DFT results

InAlP2 [P-4m2], Re on In's site
functional: hybrid DFT (HSE06)
remark: spin-orbit coupling matters here, and is left out; less sure for a partly filled d or f shell
E(+1/0) - E<sub>VBM</sub>: 0.78 eV
E<sub>CBM</sub> - E(+1/0): 1.49 eV
E(0/−1) - E<sub>VBM</sub>: 1.91 eV
E<sub>CBM</sub> - E(0/−1): 0.36 eV

p(2×2) asymmetric-dimer phase of clean Si<sub>0.5</sub>Ge<sub>0.5</sub>(100), Cl atom (bonded to Hf, and to Si of the surface; one of 2 alike) of intact adsorbed HfCl4, coverage 0.82 per nm²
functional: r2SCAN ΔSCF on r2SCAN+rVV10 geometries
remark: not checked against measurements; one random arrangement of the alloy
ΔBE(Cl 2p3/2) vs. Cl bonded to Hf in HfCl<sub>4</sub>(g): -1.39 eV
Cl 2p3/2 BE shift, initial-state part (reference: Cl bonded to Hf in gas-phase HfCl<sub>4</sub>): 0.83 eV
final-state effect on the Cl 2p3/2 core-electron binding energy shift from Cl bonded to Hf in gaseous HfCl<sub>4</sub>: -2.22 eV

OH-terminated α-cristobalite SiO<sub>2</sub>(101) with 4.9 single Si-OH groups per nm², band of the O-H stretch of weakly hydrogen-bonded OH bonded to Si (the lower in wavenumber of 2 such; one mode per cell) at the reacting site after the step O-Hf(C5H5)(OH)2* + H2O → O-Hf(OH)3* + CpH (earlier: HfCp(NMe2)3 binds at O-H and loses NMe2 as HNMe2, then H2O replaces the grafted group's NMe2 with OH, releasing HNMe2 (twice)), 1.6 nm² cell
functional: rev-vdW-DF2
remark: not checked against measurements; the product may have lower forms
absolute IR intensity A per cell (E-field perpendicular to the surface): 2.0 km/mol

monoclinic As<sub>2</sub>Se<sub>3</sub> [P2<sub>1</sub>/c], point defect Mn<sub>i</sub>
functional: DD-RSH-CAM
remark: a lower state may be missing; less sure for a partly filled d or f shell; this method missed its lab check
E(+2/0) - E<sub>VBM</sub>: 1.57 eV
E<sub>CBM</sub> - E(+2/0): 0.58 eV

bare Ti(0001), ordered monolayer of the thiol C12H26S (R-SH → RS* + ½ H2, R = dodecyl), 5.39 molecules per nm², 2 per cell
functional: rev-vdW-DF2
remark: this kind of calculation missed its lab check; r2SCAN+rVV10's magnetism here may be an artefact; without spin, though the layer may be magnetic
monolayer thickness d between the uppermost atoms of the uncoated substrate and of the molecules, neglecting H: 15.4 Å

[Hf(C<sub>2</sub>H<sub>3</sub>O<sub>2</sub>)<sub>2</sub>(OH)<sub>3</sub>(H<sub>2</sub>O)]⁻(aq), pentagonal bipyramidal, singlet, ligand bound by 3 carboxyl O; ligand, in any protonation state: acetate
functional: ωB97M-V/SMD//B3LYP-D4 with no outer waters
Hf charge in Knizia's intrinsic atomic orbital scheme: 1.67 e
mean intrinsic atomic orbital charge per acetate ligand: -0.58 e
mean IAO charge of the hydroxo ligands: -0.53 e
sum of IAO atomic charges over the coordinated water molecule: 0.07 e
most positive IAO partial charge among the hydrogen atoms: 0.418 e

periclase (MgO), N<sub>O</sub>-Ti<sub>Mg</sub> complex, charge +2, spin 1/2, about C2v symmetry, nucleus: Mg with 5 O at 2.03 to 2.17 Å and 1 N at 2.18 Å, 2.18 Å from the atom with the most spin, mean of 4 alike
functional: r2SCAN on HSE06 geometries
magnesium-25 quadrupole coupling constant eQV_zz/h: 2.25 MHz
integrated spin magnetization in the atom's Voronoi volume: 0.010 electrons

amorphous InGaZnO4 (cooled at 3 K/ps), O atom (bonded to 2 In, 1 Ga and 1 Zn; 3.72 Å from the defect) at interstitial H (charge +1; as a hydroxyl; nearest metals Ga at 2.4 Å, Zn at 2.5 Å, In at 2.9 Å, Zn at 3.0 Å and Ga at 3.3 Å)
functional: DFT (r2SCAN)
remark: such values missed their lab check; a learned potential made the glass
NQCC C_Q for ¹⁷O: -1.68 MHz
quadrupole asymmetry parameter η: 0.60

oxidation of the Si–Ge bond in SiH<sub>3</sub>-GeH<sub>3</sub> (a cluster model of SiGe) by aqueous H<sub>2</sub>O<sub>2</sub> in the presence of F⁻, 3 further explicit waters, etchant at 1 mol/L, its parts already together, multistep oxidation
functional: PBE0-D3(BJ)/SMD//B3LYP-D4
remark: this method missed its lab check; the change with temperature is unreliable; ωB97M-V's barriers for Ge and SiGe are far above those from measured etch rates
log₁₀(k<sub>TST</sub>/s⁻¹) per bond (80 °C, [preassociated etchant] = 1 M): -1.9

short-circuited Pt(110)/Pca2_1-HfO<sub>2</sub>(001)/Pt(110) heterostructure, 8 cation planes thick, fcc Pt strained to fit the film, abrupt single-domain model, polarization counted from cubic fluorite, polarized from bottom to top, with one O moved from the film's outermost layer into the electrode at the top interface, one per 79 Å², neutral cell
functional: r2SCAN+rVV10
remark: this method missed its lab check; the electrode is strained by up to 6.2%; an electrode reconstructed; the defect may be spread over several sites
reaction energy for oxygen transfer from the film into the electrode: 3.77 eV

wurtzite GaN [P6<sub>3</sub>mc], point defect Ce<sub>Ga</sub>, charge +1
functional: DFT (r2SCAN)
separation between the cerium atom and each of its 3 nearest nitrogen atoms: 2.18 Å
Ce–N bond-stretching force constant (3 nearest N neighbours): 9.4 eV/Å²
4th shortest Ce–N interatomic distance: 2.22 Å
k<sub>stretch</sub>(Ce–N) for the 4th nearest N: 8.1 eV/Å²

fluorite CaF<sub>2</sub>, point defect Pd<sub>i</sub>
functional: hybrid DFT (HSE06)
remark: a lower state may be missing; this method missed its lab check on levels
zero-phonon line (ZPL) for hole capture at q = 0: 5.24 eV
reorganization energy for hole capture by the q = 0 defect: 1.80 eV
average phonon energy for hole capture in charge state 0: 48 meV
lower bound on the Huang–Rhys factor S for hole capture in charge state 0: 37.9
classical activation barrier to radiationless hole capture at a centre of charge 0: 1.64 eV
vertical emission energy for radiative hole capture by the 0 state: 3.44 eV

rutile (TiO<sub>2</sub>), point defect Os<sub>Ti</sub>, charge -1, spin 1/2, about C2h symmetry, nucleus: Ti with 6 O at 1.93 to 2.03 Å, 3.58 Å from the atom with the most spin, mean of 4 alike
functional: r2SCAN on HSE06 geometries
integrated spin magnetization in the atom's Voronoi volume: 0.012 electrons

Zr on Mo's site beside O on S's site in free-standing monolayer 2H-MoS<sub>2</sub>
functional: hybrid DFT (HSE06)
remark: such values missed their lab check
E(+1/0) - E<sub>VBM</sub>: -0.05 eV
E<sub>CBM</sub> - E(+1/0): 2.27 eV
absolute (+1/0) transition level (vacuum level = 0): -6.43 eV
E(0/−1) - E<sub>VBM</sub>: 0.91 eV
E<sub>CBM</sub> - E(0/−1): 1.31 eV
absolute (0/-1) transition level (vacuum level = 0): -5.46 eV

N2 adsorbed on Si/Ti-terminated Ti5Si3(0001)
functional: RPBE//rev-vdW-DF2
remark: the same calculation in rev-vdW-DF2 missed its lab check; the program warned about an electronic state
energy of adsorption (negative = exothermic): -1.49 eV
formation energy w.r.t. NH<sub>3</sub>(g) + H<sub>2</sub>(g): 0.12 eV

In-Ga-Zn oxide (amorphous, 2:1:3 metal atomic ratio), nearest metal to an H on metal at an O vacancy holding one H (charge -1; with two electrons trapped on metals)
functional: LAK on r2SCAN geometries
remark: such values missed their lab check; a learned potential made the glass; most sites may ionize in a larger cell; some sites aren't minima in HSE06; some sites include a lasting rearrangement of the glass; most sites are probably less stable than at charge +1
average magnitude of C_Q(⁷¹Ga) over 4 such Ga sites: 18.0 MHz
smallest absolute ⁷¹Ga NQCC (C_Q) across 4 sites where that atom is Ga: 13.6 MHz
highest gallium-71 quadrupolar coupling magnitude C_Q across 4 sites where the atom is gallium: 25.9 MHz
1σ scatter in the magnitude of C_Q(⁷¹Ga) over 4 sites occupied by Ga: 5.5 MHz